First-principles data

Compound & Space group & Theory & Mean atomic volume [Å³/atom] \\
\hline
IrV₃O₉ & #188 & DFT-r2SCAN & 17.4 \\
K₄MgO₃ & #2 & r²SCAN+rVV10 & 17.4 \\
PrEu₂O₃ & #164 & DFT-r2SCAN & 16.1 \\
Ba3O2(O2) & P4/nmm & DFT-r2SCAN & 19.4 \\